compound & space group & method & DOS(E$_{F}$) [per eV per atom] \\
\hline
Au6InSn & P4/mmm & r2SCAN & 0.29 \\
MgAg2Sb & P4/mmm & r2SCAN & 0.22 \\
CaFe$_{2}$O$_{2}$(PO$_{4}$)$_{2}$ & Fddd, no. 70 & r²SCAN+U & 0.031 \\
NbPd$_{5}$ & R32, no. 155 & r2SCAN & 0.91 \\
RbLiAmO$_{3}$ & Cmcm, no. 63 & r2SCAN & 0.27 \\
SrAlGe$_{3}$ & I4mm, no. 107 & r2SCAN & 0.28 \\
La6Ir3Sb & P21/m & r2SCAN & 0.62 \\
Hf6ZnAl2 & P-62m & r2SCAN & 0.77 \\
Ti$_{2}$Ir$_{3}$Al & Cmmm, no. 65 & r2SCAN & 0.86 \\
ScMg$_{2}$Au & Cmcm, no. 63 & r2SCAN & 0.63 \\
La$_{5}$Sb$_{4}$S & Immm, no. 71 & r²SCAN+rVV10 & 0.28 \\
Tb$_{2}$Cr$_{2}$C$_{3}$ & C2/m, no. 12 & r2SCAN & 0.43 \\
HfCu$_{3}$ & Pmmn, no. 59 & r2SCAN & 0.49 \\
YPtGe & P$\bar{6}$m2, no. 187 & r2SCAN & 0.48 \\
Co4ZnGa11 & P2/m & r2SCAN & 0.35 \\
Nb3Be2 & P4/mbm & r2SCAN & 0.85 \\
SrMg$_{2}$CoH$_{8}$ & P$\bar{3}$m1, no. 164 & r2SCAN & 0.13 \\
Nb$_{2}$FeRh$_{9}$ & P4/mmm, no. 123 & r2SCAN & 0.61 \\
Zr$_{5}$GaSn$_{3}$ & P6$_{3}$/mcm, no. 193 & r2SCAN & 0.62 \\
ScV$_{2}$Al$_{20}$ & Fd$\bar{3}$m, no. 227 & r2SCAN & 0.33 \\
BaAg$_{5}$Cd & I$\bar{4}$m2, no. 119 & r2SCAN & 0.49 \\
CoPd$_{3}$ & P4/mmm, no. 123 & r2SCAN & 0.93 \\
ScHf$_{2}$Zr$_{3}$N$_{6}$ & C2/m, no. 12 & r2SCAN & 0.27 \\
Y3Au2Al9 & Immm & r2SCAN & 0.24 \\